Simulation summary

Crystal & Symmetry & Case & Functional & Remark & Result \\
\hline
L12 TiPd3 & Pm-3m & - & WC & doubtful & N(E) within ~0.2 eV of E$_F$ 0.324 states/eV per atom \\
CsMn2P2 & I4/mmm & (101) surface, 10.9 Å film & DFT (PBEsol) & - & workfunction 3.84 eV \\
Pt2Mo-type VNi2 & Immm & (001) surface, 18.8 Å film & PET-OMat-S (machine-learned potential) & - & γ$_{surf}$ 2.52 J/m^2 \\
Sb$_2$SeTe$_2$ & R3m & sheet, 1 layer & DFT-LDA & - & reciprocal of the direction-averaged inverse hole effective mass 0.293 m_0 \\
ordered Hf$_{0.25}$Zr$_{0.5}$Ti$_{0.25}$O$_2$ & Amm2 & - & DFT (PBEsol) & - & theoretical density 6.939 g/cm3; ⟨d$_{NN}$⟩ 2.005 angstrom; length of lattice vector a 3.530 angstrom; b 7.049 angstrom; unit cell dimension c 10.32 angstrom; mean bond length at the Zr site for 4-fold coordination 2.041 angstrom \\
ordered In$_{0.4}$Ga$_{0.4}$Al$_{0.2}$As(010) surface & Cm & 4.1 Å film & HSE06@PBE & - & E$_{vac}$ − E$_{CBM}$ 3.34 eV \\
GaBAs$_2$(11$\bar{2}$0) surface & R3m & 7.4 Å film & RPBE & - & IP 4.90 eV \\
anatase hafnium oxide(001) surface & - & 13.1 Å film & r2SCAN meta-GGA & doubtful: it includes the strain energy of another functional's geometry & γ$_{surf}$ 1.46 J/m^2 \\
RuCoSi$_2$(001) surface & P2$_1$ & 9.1 Å film & DFT (PBEsol) & - & ⟨d$_{NN}$⟩ 2.331 angstrom; film thickness t from the outermost nuclear positions 7.581 angstrom; minimum nearest-neighbour distance 2.269 angstrom \\
germanium monohydride & P$\bar{3}$m1 & sheet, 1 layer & DFT-LDA & - & reciprocal of the direction-averaged inverse hole effective mass 0.101 m_0 \\
ordered Zr$_{0.5}$Ti$_{0.5}$O$_2$(100) surface & I$\bar{4}$m2 & 7.8 Å film & DFT (PBEsol) & - & γ$_{surf}$ 0.69 J/m^2 \\
AlB2-type TaB2 & P6/mmm & (11-20) surface, 7.7 Å film & rev-vdW-DF2 & doubtful: it includes the strain energy of another functional's geometry & γ$_{surf}$ 2.67 J/m^2 \\
molybdenite (molybdenum disulfide) & P6$_3$/mmc & Br atom occupying a S lattice site, under +0.75% of biaxial strain in the (0001) plane, 1 in 16 & SevenNet-l3i5+D3(BJ) (machine-learned potential) & - & substitution energy E$_{sub}$ 0.62 eV \\
HfTa3Se3O5 & Pmm2 & - & DFT (PBE) & doubtful: it includes the strain energy of another functional's geometry & ΔH$_{mix}$ relative to HfTa$_3$O$_8$ (Pmmm) and HfTa$_3$Se$_8$ (Pmmm) 95.88 meV atom⁻¹ \\
ordered Sn$_{0.5}$Ge$_{0.5}$Te$_{1.25}$Se$_{0.75}$ & - & sheet & r²SCAN+D3(BJ) & doubtful & workfunction 5.29 eV \\
ZrWS$_2$ & Pmm2 & neutral antisite Zr on the W sublattice, 32-atom cell, from the pure elements & PET-OMat-S (machine-learned potential) & - & formation energy -3.53 eV \\